(1 0 0)-oriented rock-salt strontium oxide surface by the study of adsorption in HSE06+D4 (starting from r2SCAN+rVV10's structures) => CO adsorption energy (HSE06+D4) -0.90 eV
(0 1 0)-oriented beta-zinc molybdate surface by the study of adsorption in HSE06+D4 (starting from r2SCAN's structures) => CO adsorption energy (HSE06+D4) -0.35 eV, H2O adsorption energy (HSE06+D4) -0.74 eV, HSE06-D4 relative adsorption energy ΔΔE_ads(CO − H2O) 0.39 eV